At the PET-OMAD-S (machine-learned potential) level, Cu<sub>2</sub>TlCsBrCl<sub>3</sub> (P1) shows an enthalpy of formation of -0.93 eV/atom.
At the DFT-PBEsol level, In2Ga2Sb3As (P4mm) shows an enthalpy of formation of 0.03 eV/atom.